Relaxed structures from a DFT study of these cases:
- an N vacancy with added 2 H near the interface of SiO2 on the polar faces of Al0.25Ga0.75N
- an N vacancy near the interface of SiO2 on the polar faces of Al0.25Ga0.75N

They can include metastable forms and reference structures, such as a clean host or a free molecule. Learned potentials proposed many of the starting structures, and made any amorphous part.

A periodic cell (Al20Ga59H8N74O73Si33, charge +2, net moment 1 μB), relaxed in r2SCAN:
267
Lattice="11.4786 0 0 -0.4415 11.4701 0 0.8757 -0.6175 24.9292" pbc="T T T"
N 2.257 8.802 0.427
N 8.451 7.151 0.485
N 4.574 11.028 0.557
N 9.359 4.122 0.667
N 6.202 4.858 0.731
N 3.258 5.681 0.696
N 0.119 6.407 0.679
N 5.384 7.894 0.662
N 7.177 1.868 0.85
N 0.993 3.357 0.832
N 10.709 9.525 0.821
N 7.731 10.286 0.815
N 1.831 0.377 0.854
N 10.328 1.103 0.919
N 4.09 2.662 0.945
Ga 7.988 5.371 1.228
Ga 1.881 6.99 1.23
Ga 10.251 7.673 1.199
Ga 4.052 9.262 1.175
Al 1.006 10.027 1.249
Ga 6.741 0.048 1.314
Ga 3.699 0.813 1.277
Ga 11.111 4.66 1.307
Ga 7.171 8.48 1.28
Al 0.548 1.621 1.439
Ga 8.962 2.358 1.379
Ga 2.744 3.94 1.401
Al 4.979 6.136 1.351
Al 9.436 10.819 1.396
Ga 5.867 3.134 1.481
N 7.984 5.397 3.227
N 1.929 6.96 3.235
N 10.228 7.672 3.186
N 7.108 8.44 3.235
N 4.059 9.181 3.194
N 1.054 9.938 3.175
N 6.72 0.048 3.277
N 3.679 0.815 3.269
N 0.579 1.605 3.31
N 8.915 2.363 3.331
N 2.765 3.949 3.347
N 11.123 4.64 3.266
N 4.961 6.167 3.265
N 9.39 10.752 3.28
N 5.859 3.159 3.404
Ga 1.904 0.283 3.835
Ga 0.119 6.432 3.827
Ga 8.463 7.172 3.841
Al 5.371 7.94 3.825
Al 2.335 8.71 3.837
Ga 10.73 9.455 3.808
Ga 10.268 1.086 3.881
Ga 7.155 1.828 3.945
Ga 4.076 2.609 3.928
Ga 0.991 3.397 3.92
Ga 9.343 4.162 3.894
Al 6.271 4.922 3.903
Al 3.217 5.695 3.882
Ga 7.603 10.232 3.868
Ga 4.521 10.974 3.878
N 5.353 7.964 5.749
N 1.889 0.287 5.796
N 10.255 1.074 5.828
N 6.273 4.9 5.822
N 3.184 5.684 5.809
N 0.137 6.389 5.818
N 8.462 7.178 5.803
N 2.352 8.675 5.777
N 10.713 9.456 5.767
N 7.55 10.258 5.843
N 7.131 1.784 5.9
N 4.071 2.596 5.899
N 0.961 3.4 5.872
N 9.393 4.156 5.859
N 4.539 10.952 5.864
Ga 3.65 0.783 6.446
Ga 0.558 1.573 6.396
Ga 8.914 2.347 6.436
Al 11.132 4.641 6.416
Al 1.873 6.92 6.368
Ga 10.244 7.673 6.375
Ga 7.121 8.441 6.419
Al 4.083 9.197 6.403
Ga 1.001 9.969 6.378
Ga 9.366 10.735 6.357
Al 6.695 0.036 6.454
Ga 5.852 3.118 6.509
Ga 2.743 3.891 6.46
Ga 8.032 5.402 6.481
Ga 4.962 6.185 6.457
N 0.586 1.53 8.345
N 11.13 4.602 8.322
N 1.878 6.883 8.288
N 10.204 7.676 8.325
N 4.113 9.162 8.335
N 9.351 10.723 8.297
N 6.67 0.04 8.383
N 3.619 0.814 8.429
N 8.899 2.33 8.378
N 7.073 8.397 8.397
N 0.997 10.018 8.356
N 5.827 3.135 8.522
N 2.782 3.833 8.479
N 7.984 5.372 8.457
N 5.008 6.172 8.483
Ga 2.314 8.684 8.85
Al 1.876 0.308 8.94
Ga 10.253 1.042 8.892
Ga 0.063 6.409 8.889
Ga 10.665 9.459 8.906
Ga 7.581 10.206 8.869
Al 4.096 2.551 8.993
Ga 0.946 3.313 8.975
Ga 9.364 4.109 8.999
Ga 3.227 5.655 8.977
Ga 8.456 7.17 9.033
Ga 4.479 10.959 9.005
Ga 7.173 1.785 9.09
Al 6.279 4.894 9.121
Al 5.364 7.941 9.076
N 1.821 0.295 10.847
N 10.267 1.092 10.783
N 11.568 6.446 10.811
N 2.255 8.61 10.806
N 7.61 10.158 10.793
N 4.078 2.537 10.918
N 9.435 4.091 10.947
N 10.663 9.474 10.859
O 4.221 10.828 10.941
N 0.955 3.24 11.018
N 8.457 7.197 11.006
H 6.896 10.835 11.05
N 7.3 1.885 11.079
N 6.284 4.916 11.108
N 3.16 5.666 11.095
N 5.278 8.017 11.075
Al 1.786 6.897 11.236
Ga 0.963 9.959 11.18
Ga 2.728 3.817 11.261
Al 0.469 1.43 11.52
Al 9.091 2.349 11.479
Ga 5.84 3.076 11.533
Ga 11.185 4.674 11.521
Ga 7.12 8.468 11.517
Ga 9.367 10.787 11.512
Al 3.847 9.194 11.641
Ga 3.536 0.778 11.686
Ga 8.151 5.378 11.679
Ga 10.257 7.717 11.656
Ga 4.967 6.2 11.835
Ga 7.236 0.968 12.818
O 11.562 0.914 13.144
H 3.444 0.72 13.207
O 9.087 1.894 13.25
O 5.766 2.126 13.239
O 11.497 5.229 13.226
H 10.449 7.891 13.169
O 3.005 9.218 13.193
O 8.807 5.416 13.372
O 7.378 9.057 13.474
O 5.126 6.307 13.666
Si 10.271 1.028 14.107
Si 10.203 5.358 14.188
H 7.189 8.384 14.151
Si 7.52 10.632 14.161
O 9.028 11.104 14.537
Si 5.399 2.557 14.796
Si 3.142 9.318 14.816
O 3.86 3.048 14.854
O 6.508 3.709 15.007
O 4.004 10.673 15.003
O 10.269 4.064 15.149
Si 4.429 6.502 15.128
O 3.112 5.513 15.179
O 10.264 6.627 15.219
O 3.972 8.035 15.291
O 10.829 1.625 15.486
O 6.589 10.516 15.463
O 1.322 3.481 15.64
Si 2.849 4.007 15.741
O 1.813 9.39 15.739
O 5.712 1.312 15.769
Si 5.619 -0.298 15.975
Si 11.249 3.112 15.991
O 8.003 5.606 16.046
Si 7.37 4.122 16.309
O 5.381 6.324 16.441
Si 9.157 6.718 16.391
O 8.693 8.292 16.494
O 10.938 9.712 16.695
O 8.405 2.972 16.761
Si 0.991 9.385 17.151
O 3.311 3.948 17.264
Si 9.486 9.437 17.369
O 4.874 10.674 17.447
O 6.299 4.188 17.522
O 10.863 3.18 17.57
O 8.574 10.758 17.62
O 9.698 6.295 17.849
Si 5.833 5.695 17.89
O 1.066 7.957 17.95
Si 9.329 2.974 18.118
O 1.545 10.55 18.161
O 7.141 6.326 18.646
Si 3.271 4.66 18.719
O 1.955 5.586 18.85
O 9.142 1.585 18.899
O 4.566 5.635 18.874
O 9.833 8.897 18.857
Si 5.452 -0.382 19.016
Si 8.56 0.081 18.995
Si 8.662 5.813 19.015
O 8.833 4.195 19.07
O 6.977 0.082 19.191
O 4.544 0.942 19.204
Si 1.484 7.08 19.272
Si 1.742 -0.377 19.692
O 3.369 3.433 19.735
O 2.109 1.179 19.926
O 4.57 9.764 19.854
O 2.741 7.826 19.957
Si 3.569 1.881 20.107
O 11.237 10.853 20.061
Si 10.009 9.824 20.184
O 11.747 6.855 20.345
O 8.711 10.772 20.291
O 9.097 6.473 20.404
Si 3.343 9.124 20.713
O 2.194 10.263 20.753
Si 10.371 7.131 21.15
O 10.215 8.732 21.337
O 4.261 1.949 21.561
O 5.75 -0.229 22.052
O 3.646 8.674 22.25
Si 5.198 1.169 22.604
O 10.225 6.482 22.665
O 6.14 8.617 23.138
O 5.338 4.179 23.198
O 1.552 7.274 23.202
O 11.478 4.201 23.27
O 2.73 4.675 23.314
O 6.404 1.923 23.39
O 10.135 1.877 23.372
O 8.764 4.1 23.357
O 7.4 6.236 23.37
O 8.162 -0.583 23.541
O 1.511 0.853 23.482
O 4.659 6.588 23.515
O 8.723 8.308 23.515
Si 2.675 8.355 23.529
Ga 5.975 10.358 23.477
Ga 1.157 5.536 23.644
O 10.301 10.329 23.62
O 4.096 0.611 23.737
Ga 7 3.705 23.706
Si 8.959 6.726 23.669
O 1.956 9.829 23.656
Si 10.179 3.425 23.774
Si 4.18 5.052 23.814
Si 6.136 7.208 23.805
Ga 11.243 0.572 23.861
Si 2.673 -0.089 24.019
Si 8.822 9.832 23.97
H 1.898 2.726 24.735
H 11.531 9.001 24.728
H 8.011 1.23 24.753
H 5.074 2.096 24.861

A periodic cell (Al20Ga59H8N74O73Si33, charge +1), relaxed in r2SCAN:
267
Lattice="11.4786 0 0 -0.4415 11.4701 0 0.8757 -0.6175 24.9292" pbc="T T T"
N 2.253 8.798 0.411
N 8.442 7.143 0.478
N 4.559 11.018 0.564
N 9.346 4.115 0.661
N 6.189 4.844 0.723
N 3.242 5.67 0.693
N 0.107 6.403 0.667
N 5.373 7.875 0.663
N 1.822 0.372 0.832
N 7.162 1.856 0.846
N 0.978 3.349 0.826
N 10.701 9.517 0.81
N 7.716 10.27 0.81
N 10.313 1.095 0.915
N 4.074 2.65 0.938
Ga 7.974 5.362 1.226
Ga 1.867 6.986 1.226
Ga 10.24 7.666 1.198
Ga 4.039 9.247 1.178
Al 0.998 10.02 1.238
Ga 6.73 0.037 1.32
Ga 3.681 0.802 1.288
Ga 11.098 4.654 1.304
Ga 7.158 8.465 1.283
Al 0.536 1.611 1.432
Ga 8.947 2.35 1.377
Ga 2.727 3.929 1.402
Al 4.963 6.119 1.352
Al 9.423 10.808 1.389
Ga 5.85 3.121 1.478
N 7.961 5.384 3.222
N 1.906 6.95 3.229
N 10.208 7.66 3.179
N 7.086 8.426 3.233
N 4.035 9.168 3.191
N 1.033 9.929 3.165
N 6.698 0.036 3.276
N 3.654 0.803 3.271
N 0.559 1.592 3.302
N 8.893 2.351 3.325
N 2.74 3.937 3.345
N 11.101 4.629 3.261
N 4.936 6.152 3.262
N 9.369 10.739 3.271
N 5.835 3.147 3.398
Ga 1.876 0.27 3.846
Ga 0.095 6.42 3.836
Ga 8.444 7.157 3.844
Al 5.346 7.926 3.827
Al 2.309 8.699 3.84
Ga 10.709 9.445 3.809
Ga 10.246 1.072 3.881
Ga 7.133 1.817 3.948
Ga 4.052 2.599 3.934
Ga 0.965 3.382 3.926
Ga 9.321 4.148 3.897
Al 6.248 4.909 3.906
Al 3.19 5.683 3.886
Ga 7.582 10.219 3.871
Ga 4.498 10.961 3.883
N 5.316 7.95 5.744
N 1.85 0.272 5.803
N 10.223 1.057 5.819
N 6.242 4.889 5.818
N 3.148 5.671 5.809
N 0.105 6.375 5.822
N 8.437 7.161 5.798
N 2.315 8.663 5.776
N 10.682 9.442 5.762
N 7.519 10.243 5.836
N 7.101 1.773 5.895
N 4.037 2.585 5.896
N 0.925 3.382 5.874
N 9.363 4.138 5.855
N 4.504 10.938 5.862
Ga 0.514 1.555 6.421
Ga 8.888 2.327 6.45
Al 11.097 4.625 6.428
Al 1.841 6.909 6.381
Ga 10.213 7.665 6.391
Ga 7.088 8.421 6.416
Al 4.045 9.183 6.411
Ga 0.962 9.952 6.399
Ga 9.336 10.722 6.367
Al 6.663 0.025 6.455
Ga 3.612 0.771 6.452
Ga 5.82 3.106 6.516
Ga 2.706 3.878 6.471
Ga 8.004 5.384 6.487
Ga 4.928 6.171 6.465
N 11.086 4.584 8.328
N 1.839 6.874 8.297
N 10.169 7.669 8.336
N 4.065 9.148 8.339
N 9.307 10.706 8.292
N 6.629 0.033 8.37
N 3.571 0.803 8.424
N 0.527 1.506 8.365
N 8.869 2.304 8.38
N 7.032 8.366 8.373
N 0.945 9.998 8.371
N 5.783 3.127 8.512
N 2.734 3.822 8.478
N 7.951 5.347 8.452
N 4.965 6.158 8.481
Ga 11.499 6.392 8.901
Ga 2.266 8.674 8.885
Ga 7.536 10.181 8.857
Al 1.828 0.289 8.953
Ga 10.192 1.004 8.963
Al 4.052 2.542 8.994
Ga 0.896 3.29 8.994
Ga 9.322 4.074 9.028
Ga 3.184 5.642 8.993
Ga 8.417 7.148 9.037
Ga 10.601 9.456 8.961
Ga 4.44 10.952 8.997
Ga 7.14 1.778 9.104
Al 6.243 4.885 9.121
Al 5.327 7.929 9.079
N 7.539 10.092 10.738
N 1.776 0.276 10.846
N 10.182 1.022 10.85
N 11.523 6.417 10.815
N 2.194 8.603 10.849
N 4.029 2.533 10.908
N 10.574 9.484 10.914
O 4.175 10.825 10.921
N 0.901 3.206 11.027
N 9.386 4.044 10.965
N 8.426 7.158 10.996
H 6.79 10.723 11.015
N 7.237 1.896 11.062
N 6.25 4.928 11.099
N 3.114 5.65 11.109
N 5.233 8.004 11.06
Ga 0.88 9.954 11.223
Ga 2.672 3.797 11.27
Al 1.732 6.877 11.265
Al 0.401 1.378 11.545
Ga 5.8 3.102 11.525
Ga 11.13 4.64 11.538
Ga 7.092 8.426 11.539
Al 9.033 2.301 11.595
Al 3.818 9.192 11.643
Ga 3.478 0.774 11.679
Ga 8.131 5.354 11.696
Ga 10.209 7.701 11.661
Ga 9.19 10.745 11.699
Ga 4.935 6.204 11.831
Ga 6.866 0.752 12.647
H 3.442 0.709 13.202
O 11.634 0.811 13.171
O 5.703 2.217 13.215
O 11.509 5.218 13.228
H 10.444 7.85 13.168
O 3.048 9.248 13.22
O 9.281 2.001 13.324
O 8.829 5.398 13.378
O 7.426 8.922 13.423
O 5.178 6.358 13.655
Si 7.845 10.608 13.9
H 6.925 8.45 14.108
Si 10.375 1.085 14.168
Si 10.221 5.381 14.199
O 9.569 -0.242 14.725
Si 5.458 2.582 14.797
Si 3.213 9.358 14.836
O 3.914 3.055 14.93
O 6.553 3.746 15.02
O 4.094 10.69 15.046
Si 4.497 6.542 15.126
O 10.322 4.153 15.238
O 3.188 5.552 15.165
O 10.275 6.689 15.191
O 6.743 10.536 15.17
O 4.038 8.069 15.31
O 11.023 1.711 15.503
O 5.851 1.314 15.702
O 1.389 3.606 15.703
O 1.87 9.413 15.748
Si 2.928 4.064 15.767
Si 5.853 -0.311 15.852
Si 11.328 3.196 16.038
O 8.044 5.643 16.061
Si 7.424 4.151 16.317
O 5.441 6.359 16.444
Si 9.194 6.768 16.387
O 8.735 8.335 16.53
O 10.983 9.754 16.717
O 8.462 3.011 16.789
Si 1.035 9.4 17.149
O 3.408 4.037 17.283
Si 9.523 9.49 17.385
O 5.228 10.683 17.372
O 6.359 4.229 17.541
O 10.924 3.232 17.618
O 8.596 10.796 17.675
O 9.757 6.331 17.841
Si 5.898 5.741 17.894
O 1.096 7.96 17.938
Si 9.386 3.021 18.142
O 1.614 10.543 18.169
O 7.202 6.381 18.647
Si 3.358 4.716 18.743
Si 5.566 -0.359 18.936
O 9.205 1.636 18.936
O 2.028 5.617 18.9
O 4.643 5.703 18.901
O 9.891 8.948 18.875
Si 8.619 0.134 19.048
Si 8.721 5.86 19.01
O 4.593 0.939 19.061
O 8.886 4.244 19.094
O 7.043 0.152 19.314
Si 1.527 7.114 19.275
Si 1.819 -0.342 19.68
O 3.48 3.457 19.721
O 4.622 9.799 19.777
O 2.183 1.222 19.855
O 2.769 7.901 19.937
Si 3.664 1.885 20.014
O 11.324 10.88 20.083
Si 10.084 9.865 20.202
O 8.802 10.829 20.336
O 9.144 6.529 20.401
O 11.794 6.881 20.354
Si 3.413 9.182 20.687
O 2.294 10.349 20.762
Si 10.419 7.165 21.157
O 10.287 8.766 21.355
O 4.365 1.908 21.463
O 5.737 -0.284 22.076
O 3.679 8.684 22.225
Si 5.219 1.143 22.578
O 10.248 6.495 22.668
O 5.321 4.143 23.209
O 1.576 7.269 23.176
O 6.146 8.6 23.154
O 8.757 4.094 23.348
O 11.471 4.198 23.268
O 2.719 4.667 23.308
O 6.424 1.898 23.368
O 10.126 1.873 23.363
O 7.404 6.227 23.365
O 1.492 0.846 23.469
O 4.663 6.565 23.503
O 8.726 8.302 23.496
Si 2.694 8.359 23.497
Ga 5.969 10.336 23.506
O 7.712 10.878 23.544
Ga 1.15 5.539 23.634
O 1.973 9.832 23.626
O 10.292 10.323 23.629
O 4.072 0.653 23.699
Ga 6.995 3.682 23.699
Si 8.964 6.722 23.659
Si 10.171 3.42 23.769
Si 4.17 5.035 23.813
Si 6.135 7.187 23.808
Ga 11.229 0.568 23.86
Si 2.671 -0.083 23.994
Si 8.812 9.821 23.968
H 7.994 1.214 24.749
H 1.884 2.719 24.729
H 11.52 8.991 24.717
H 5.041 2.076 24.854

A periodic cell (Al20Ga59H8N74O73Si33, charge +2, net moment 1 μB), relaxed in r2SCAN:
267
Lattice="11.4786 0 0 -0.4415 11.4701 0 0.8757 -0.6175 24.9292" pbc="T T T"
N 2.273 8.805 0.438
N 8.463 7.145 0.502
N 4.588 11.024 0.57
N 9.371 4.125 0.668
N 6.213 4.861 0.734
N 3.267 5.685 0.701
N 0.13 6.415 0.68
N 5.393 7.895 0.669
N 1.002 3.362 0.831
N 10.723 9.526 0.831
N 7.746 10.288 0.834
N 1.846 0.383 0.853
N 10.342 1.105 0.921
N 7.19 1.87 0.852
N 4.098 2.663 0.944
Ga 7.999 5.369 1.237
Ga 1.891 6.995 1.238
Ga 10.262 7.676 1.212
Ga 4.064 9.26 1.192
Ga 6.756 0.052 1.323
Ga 3.71 0.813 1.283
Ga 11.122 4.667 1.308
Ga 7.182 8.481 1.289
Al 1.019 10.032 1.254
Al 0.562 1.625 1.438
Ga 8.976 2.36 1.378
Ga 2.753 3.944 1.402
Al 4.989 6.138 1.357
Al 9.452 10.823 1.404
Ga 5.877 3.136 1.476
N 7.992 5.408 3.23
N 1.936 6.973 3.24
N 10.237 7.682 3.198
N 7.115 8.448 3.241
N 4.066 9.187 3.209
N 1.063 9.946 3.186
N 6.729 0.055 3.284
N 3.686 0.818 3.273
N 0.589 1.611 3.309
N 8.927 2.373 3.329
N 2.772 3.962 3.344
N 11.13 4.654 3.264
N 4.967 6.179 3.268
N 9.403 10.76 3.286
N 5.868 3.169 3.396
Ga 1.909 0.291 3.844
Ga 0.128 6.442 3.839
Al 5.383 7.948 3.838
Al 2.341 8.717 3.85
Ga 10.738 9.465 3.821
Ga 10.277 1.094 3.883
Ga 7.165 1.84 3.939
Ga 4.083 2.619 3.916
Ga 0.996 3.407 3.913
Ga 9.351 4.174 3.893
Al 6.278 4.933 3.899
Al 3.223 5.709 3.886
Ga 8.469 7.182 3.852
Ga 7.615 10.238 3.87
Ga 4.531 10.981 3.882
N 1.889 0.297 5.815
N 10.258 1.085 5.827
N 6.277 4.92 5.809
N 3.186 5.708 5.807
N 0.144 6.407 5.831
N 8.464 7.199 5.811
N 5.365 7.981 5.764
N 2.355 8.688 5.801
N 10.717 9.472 5.785
N 7.563 10.27 5.838
N 7.136 1.801 5.89
N 4.074 2.609 5.873
N 0.958 3.414 5.854
N 9.394 4.176 5.851
N 4.547 10.961 5.872
Al 6.715 0.049 6.436
Ga 3.659 0.806 6.428
Ga 0.553 1.598 6.4
Ga 8.921 2.367 6.423
Ga 2.743 3.907 6.439
Al 11.134 4.652 6.415
Al 1.879 6.93 6.397
Ga 10.244 7.686 6.383
Ga 7.131 8.467 6.447
Al 4.092 9.206 6.407
Ga 1.001 9.978 6.392
Ga 9.365 10.754 6.373
Ga 5.849 3.141 6.485
Ga 8.032 5.42 6.481
Ga 4.967 6.197 6.465
N 0.575 1.56 8.348
N 11.128 4.617 8.309
N 1.883 6.904 8.338
N 10.196 7.698 8.334
N 9.347 10.751 8.317
N 6.692 0.065 8.354
N 3.627 0.832 8.42
N 8.904 2.353 8.359
N 2.78 3.849 8.401
N 7.983 5.399 8.449
N 7.083 8.443 8.427
N 4.12 9.179 8.36
N 0.992 10.024 8.403
N 5.815 3.17 8.478
N 5.018 6.191 8.476
Al 1.874 0.345 8.892
Ga 10.245 1.075 8.9
Ga 11.516 6.412 8.884
Ga 2.329 8.701 8.857
Ga 10.633 9.469 8.912
Ga 4.512 10.993 8.923
Ga 7.158 1.837 9.024
Al 4.076 2.605 8.978
Ga 0.981 3.357 8.997
Ga 9.361 4.13 8.995
Ga 3.249 5.615 9.007
Ga 7.581 10.249 8.96
Al 6.282 4.911 9.113
Ga 8.448 7.19 9.064
Al 5.389 7.944 9.093
N 1.821 0.33 10.802
N 10.227 1.099 10.814
N 11.552 6.452 10.807
N 4.066 2.59 10.858
N 9.384 4.084 10.924
N 2.276 8.662 10.911
N 10.64 9.493 10.906
N 7.612 10.266 10.876
N 7.211 1.831 11.005
N 0.956 3.279 10.957
N 3.167 5.671 11.011
N 8.467 7.205 11.02
O 4.41 10.867 10.973
N 6.281 4.907 11.107
Al 1.802 6.871 11.082
N 5.311 8.016 11.076
Ga 0.93 10.011 11.094
Ga 9.365 10.814 11.429
Ga 3.519 0.851 11.54
Al 0.468 1.517 11.467
Al 8.99 2.356 11.526
Ga 5.821 3.066 11.504
Ga 11.157 4.644 11.508
Ga 7.171 8.509 11.632
Al 3.957 9.209 11.569
Ga 2.702 3.838 11.668
Ga 8.14 5.388 11.693
Ga 10.256 7.687 11.689
Ga 4.929 6.179 11.806
Ga 6.945 0.104 11.855
O 11.694 0.934 13.086
H 4.657 1.631 13.133
H 2.222 8.774 13.138
O 9.28 2.141 13.225
H 2.792 3.768 13.189
O 11.437 5.185 13.219
H 10.517 7.903 13.187
O 5.45 2.204 13.316
O 2.991 9.331 13.319
O 8.765 5.375 13.394
O 7.326 8.982 13.413
O 4.935 6.243 13.643
O 9.034 11.07 13.62
Si 7.416 10.526 13.839
Si 10.309 1.103 13.904
Si 10.162 5.3 14.199
Si 5.405 2.609 14.95
O 6.582 3.696 14.952
Si 3.26 9.382 15.049
O 4.301 10.593 14.971
Si 4.351 6.422 15.138
O 3.878 2.996 15.175
O 10.247 4.025 15.19
O 10.258 6.591 15.215
O 3.034 5.455 15.301
O 3.833 7.949 15.326
O 6.889 10.804 15.338
O 10.727 1.492 15.414
O 1.269 3.33 15.623
O 5.774 1.349 15.861
Si 2.744 3.952 15.855
O 1.934 9.613 15.904
Si 5.883 -0.252 15.96
Si 11.188 2.98 15.958
O 8.013 5.607 16.079
Si 7.399 4.12 16.294
O 5.368 6.308 16.404
Si 9.173 6.73 16.397
O 8.755 8.306 16.564
O 10.97 9.764 16.708
O 8.388 2.953 16.795
Si 0.995 9.466 17.262
O 3.064 3.928 17.41
Si 9.527 9.46 17.42
O 5.093 10.656 17.41
O 10.854 3.045 17.55
O 6.253 4.163 17.452
O 8.574 10.754 17.681
Si 5.819 5.676 17.853
O 9.711 6.299 17.862
O 1.102 7.997 17.969
Si 9.329 2.949 18.135
O 1.489 10.602 18.314
O 7.131 6.278 18.627
Si 3.235 4.693 18.809
O 4.548 5.654 18.83
O 9.965 8.981 18.907
Si 5.481 -0.354 18.988
Si 8.561 0.089 19.05
O 9.141 1.588 18.958
O 1.951 5.642 19.013
Si 8.665 5.804 19.01
O 4.515 0.944 19.119
O 8.865 4.191 19.075
O 6.98 0.136 19.269
Si 1.474 7.149 19.335
Si 1.744 -0.298 19.841
O 3.452 3.483 19.832
O 4.563 9.802 19.82
O 2.127 1.26 19.994
O 2.707 7.933 20.009
Si 3.621 1.907 20.104
Si 10.033 9.87 20.272
O 8.711 10.781 20.34
O 11.26 10.912 20.283
O 9.071 6.489 20.398
O 11.713 6.938 20.37
Si 3.371 9.2 20.759
O 2.266 10.379 20.865
Si 10.329 7.151 21.168
O 10.151 8.742 21.397
O 4.372 1.917 21.523
O 5.784 -0.266 22.074
O 3.688 8.705 22.278
Si 5.249 1.143 22.61
O 10.211 6.474 22.669
O 6.167 8.601 23.135
O 5.344 4.158 23.215
O 1.589 7.271 23.196
O 11.49 4.21 23.273
O 2.741 4.666 23.321
O 6.443 1.908 23.401
O 10.156 1.878 23.371
O 8.777 4.097 23.36
O 7.407 6.222 23.385
O 1.525 0.849 23.478
O 4.672 6.579 23.515
Si 2.7 8.359 23.542
Ga 5.997 10.333 23.506
Ga 1.175 5.54 23.648
O 8.726 8.297 23.557
O 10.316 10.323 23.635
O 7.738 10.879 23.558
O 4.111 0.613 23.723
Ga 7.015 3.7 23.711
Si 8.962 6.714 23.691
O 1.964 9.824 23.674
Si 10.194 3.427 23.776
Si 4.191 5.045 23.821
Si 6.146 7.199 23.814
Ga 11.258 0.57 23.863
Si 2.691 -0.089 24.016
Si 8.838 9.825 23.99
H 1.907 2.732 24.734
H 11.544 9.002 24.738
H 8.021 1.227 24.755
H 5.073 2.095 24.86
